| Formula | Symmetry | Functional | CBM effective mass [m_0] |
|---|---|---|---|
| potassium osmate(VI) | C2/m | r²SCAN | 24.00 |
| C$_{14}$H$_{15}$NO$_{4}$ | P$\bar{1}$ | r²SCAN+rVV10 | 17.00 |
| Ag2InBS4 | I-4 | r²SCAN | 0.22 |
| Pr6Ti2O6S7 | P21/m | r²SCAN | 1.00 |
| LiScAs2O7 | C2 | r²SCAN | 0.62 |
| C5H13N3O4S | P-1 | r²SCAN+rVV10 | 4.70 |
| InLuI$_{6}$ | C2 | r²SCAN+rVV10 | 1.50 |
| RbK3(SeO3)2 | P-3 | r²SCAN | 1.50 |
| Mg$_{2}$Cs$_{3}$Br$_{5}$Cl$_{2}$ | I4/mmm | r²SCAN+rVV10 | 0.47 |
| SiAs$_{4}$Te$_{7}$ | P$\bar{3}$m1 | r²SCAN+rVV10 | 0.12 |
| MnTlSbCl$_{6}$ | P312 | r²SCAN+U+rVV10 | 1.20 |
| La2(SeO4)3 | C2/c | r²SCAN | 1.70 |
| AuHgK$_{2}$Cl$_{6}$ | C2/m | r²SCAN+rVV10 | 5.30 |
| V$_{3}$BaO$_{8}$ | P2$_{1}$/m | r²SCAN+U | 10.00 |
| Sn$_{2}$Ag$_{14}$Te$_{9}$ | P$\bar{1}$ | r²SCAN+rVV10 | 0.20 |
| ZnGeTeO$_{6}$ | P312 | r²SCAN | 0.29 |